Crystal  Symmetry  Method  Result
intermetallic SrNiBi2  #12  r2SCAN+rVV10  electrons per atom (filled shells, Ni 3d) 9.0; band centre from the Fermi level (filled shells, Ni 3d) -1.68 eV; electrons per atom (filled shells, Bi 6s) 1.8; band centre from the Fermi level (filled shells, Bi 6s) -10.99 eV; electrons per atom (filled shells, Bi 6p) 3.8; band centre from the Fermi level (filled shells, Bi 6p) -2.58 eV
Ga2TeS4  #87  r2SCAN+rVV10  electrons per atom (filled shells, Ga 4s) 1.0; band centre from the valence band top (filled shells, Ga 4s) -7.72 eV; electrons per atom (filled shells, Ga 4p) 1.7; electrons per atom (filled shells, Te 5s) 2.0; band centre from the valence band top (filled shells, Te 5s) -10.04 eV; electrons per atom (filled shells, Te 5p) 3.6
C34H30O8  P-1  r2SCAN+rVV10  electrons per atom (filled shells, C 2p) 2.7; band centre from the valence band top (filled shells, C 2p) -5.15 eV; electrons per atom (filled shells, H 1s) 0.7; band centre from the valence band top (filled shells, H 1s) -5.56 eV; electrons per atom (filled shells, O 2p) 4.4; band centre from the valence band top (filled shells, O 2p) -4.21 eV
C22H16Ag4N14O12  #2  r2SCAN+rVV10  electrons per atom (filled shells, N 2p) 3.5; band centre from the valence band top (filled shells, N 2p) -5.35 eV; electrons per atom (filled shells, H 1s) 0.6; band centre from the valence band top (filled shells, H 1s) -7.00 eV
Li5AlSi2O8  C2  r2SCAN  electrons per atom (filled shells, Al 3p) 0.7; band centre from the valence band top (filled shells, Al 3p) -4.29 eV; electrons per atom (filled shells, Si 3p) 0.9; band centre from the valence band top (filled shells, Si 3p) -3.80 eV; electrons per atom (filled shells, O 2p) 5.3; band centre from the valence band top (filled shells, O 2p) -2.31 eV
intermetallic Y2Zn2Ga  #12  r2SCAN  electrons per atom (filled shells, Ga 4p) 3.1; band centre from the Fermi level (filled shells, Ga 4p) -2.24 eV
intermetallic Zr2CrIn  #123  r2SCAN  electrons per atom (filled shells, In 5p) 2.4; band centre from the Fermi level (filled shells, In 5p) -2.61 eV
TiSnSe2  R-3m  r2SCAN  electrons per atom (filled shells, Ti 3d) 2.8; band centre from the Fermi level (filled shells, Ti 3d) -2.88 eV; electrons per atom (filled shells, Sn 5s) 1.8; band centre from the Fermi level (filled shells, Sn 5s) -6.52 eV; electrons per atom (filled shells, Sn 5p) 2.0; band centre from the Fermi level (filled shells, Sn 5p) -2.93 eV
intermetallic ScRu6Ga5  #65  r2SCAN  electrons per atom (filled shells, Ga 4p) 2.1; band centre from the Fermi level (filled shells, Ga 4p) -3.62 eV
lutetium uranium fluoride LuUF6  #225  r2SCAN+U  electrons per atom (filled shells, Lu 5d) 0.9; band centre from the valence band top (filled shells, Lu 5d) -7.38 eV; electrons per atom (filled shells, Lu 4f) 14; band centre from the valence band top (filled shells, Lu 4f) -5.13 eV; electrons per atom (filled shells, U 6d) 0.8; band centre from the valence band top (filled shells, U 6d) -7.41 eV
yttrium rhodium gallium silicide Y2Rh3GaSi4  #115  r2SCAN  electrons per atom (filled shells, Y 4d) 2.1; band centre from the Fermi level (filled shells, Y 4d) -2.68 eV; electrons per atom (filled shells, Rh 4d) 8.4; band centre from the Fermi level (filled shells, Rh 4d) -3.13 eV; electrons per atom (filled shells, Ga 4s) 1.0; band centre from the Fermi level (filled shells, Ga 4s) -7.98 eV
CuAlBr3Cl  #1  r2SCAN+rVV10  electrons per atom (filled shells, Cu 3d) 9.9; band centre from the valence band top (filled shells, Cu 3d) -0.43 eV; electrons per atom (filled shells, Al 3p) 1.5; electrons per atom (filled shells, Br 4p) 5.4; band centre from the valence band top (filled shells, Br 4p) -3.37 eV; electrons per atom (filled shells, Cl 3p) 5.5
intermetallic Sr2Mg5Au3  #36  r2SCAN  electrons per atom (filled shells, Au 5d) 9.8; band centre from the Fermi level (filled shells, Au 5d) -4.95 eV
intermetallic HfTi4Cu  #123  r2SCAN  electrons per atom (filled shells, Hf 5d) 3.3; band centre from the Fermi level (filled shells, Hf 5d) -1.55 eV; electrons per atom (filled shells, Ti 3d) 2.9; band centre from the Fermi level (filled shells, Ti 3d) -1.33 eV; electrons per atom (filled shells, Cu 3d) 9.7; band centre from the Fermi level (filled shells, Cu 3d) -3.60 eV
Sn(OH)Cl3·3H2O  #14  r2SCAN+rVV10  electrons per atom (filled shells, H 1s) 0.4; band centre from the valence band top (filled shells, H 1s) -6.67 eV; electrons per atom (filled shells, Cl 3p) 5.5; band centre from the valence band top (filled shells, Cl 3p) -1.02 eV
tin vanadium chloride SnVCl6  #163  r2SCAN+U+rVV10  electrons per atom (filled shells, Sn 5s) 1.1; band centre from the valence band top (filled shells, Sn 5s) -9.34 eV; electrons per atom (filled shells, Sn 5p) 1.7; electrons per atom (filled shells, V 3d) 3.6; band centre from the valence band top (filled shells, V 3d) -0.99 eV; electrons per atom (filled shells, Cl 3p) 5.4